{"formula": "calcium cobalt fluoride Ca2CoF6", "sg": "P2_1/c", "xc": "r2SCAN+U", "maximum phonon frequency [cm⁻¹]": 504, "zone-center wavenumber νLO of the highest longitudinal mode [cm⁻¹]": 504, "phonon band centre [cm⁻¹]": 256, "ΘD from the first moment of the phonon DOS [K]": 491, "width of the largest phonon bandgap [cm⁻¹]": 0, "zero-point vibrational energy [meV per atom]": 47.6}